DFT results

hybrid DFT (HSE06) run on AgPt2Mg4 in R-3m finished: theoretical Eg = 0.00 eV
DFT (r2SCAN) run on BaCaZnS3 in Cmcm, neutral Ca vacancy, 36-atom cell, from the pure elements finished: energy of formation = 7.83 eV
MS-B86bl run on PdGeSe4 in P2/m, 2D form, 1 layer finished: ionization potential (IP) = 5.57 eV
DFT-LDA run on RbTeF6, slab model of the (11-20) surface, about 8 Å thick (on the ordered crystal's own axes), with Cl for the outermost F finished: work function φ = 7.07 eV
HISS run on Cu2CoBr4 in I-42m finished: hole eff. mass (directional harmonic avg.) = 0.979 m0, maximum spin magnetic moment on a single atom = 2.699 μ_B
DFT (PBEsol) run on Ca2ZnNBi in P4/mmm finished: elastic modulus C33 = 123.3 GPa, elastic modulus C44 = 58.34 GPa, Hill-averaged Poisson ratio = 0.226, polycrystalline longitudinal sound velocity = 4.553 km/s, speed of sound (shear waves, polycrystal) = 2.709 km/s, θD from elastic constants = 328.3 K
DFT (PBEsol) run on InY3O in P6_3/mmc finished: N(E) within ~0.4 eV of EF = 0.822 states/eV per atom
hybrid DFT (HSE06) run on Pt10GeSi4 in P-1, substitutional arsenic on the silicon site (site 2 of 2), 1 in 8 finished: N(E) within ~0.4 eV of EF = 0.187 states/eV per atom
r2SCAN+SOC run on Ga8PtY2 in P4/mmm, neutral interstitial carbon, 44-atom cell, from the pure elements (remark: doubtful: it includes the strain energy of another functional's geometry) finished: energy of formation = 1.55 eV
DFT (PBEsol) run on Cd5Se3Te2 in I-4m2, (100) face, 6.6 Å film finished: ionization potential (IP) = 5.35 eV
SOGGA run on gamma-cupric molybdate in P-1, substitutional nitrogen on the oxygen site (site 6 of 12), 1 in 24 (remark: doubtful: it includes the strain energy of another functional's geometry) finished: substitution energy E_sub = 3.93 eV
DFT (r2SCAN) run on linzhiite (iron disilicide), substitutional rhodium on the silicon site, 1 in 16 finished: unit cell dimension a = 2.676 Å, lattice parameter c = 5.178 Å, mean dopant–neighbour distance over the 5 closest atoms = 2.495 Å, relative change in volume per atom = 1.039 %
DFT (r2SCAN) run on Al2Zn2Mg in I4/mmm finished: unit cell dimension a = 3.885 Å, lattice parameter c = 11.61 Å
DFT (r2SCAN) run on Ru5V4Zr in P4/mmm finished: theoretical Eg = 0.00 eV
hybrid DFT (HSE06) run on SnIn2SrO6 in R3, substitutional antimony on the tin site, 1 in 4 (remark: doubtful: it includes the strain energy of another functional's geometry) finished: substitution energy E_sub = 1.53 eV
EV93 run on Al2In3Sb5 in I-4m2 finished: theoretical largest Eg near the Fermi energy = 0.664 eV, theoretical highest occupied to lowest unoccupied eigenvalue gap = 0.664 eV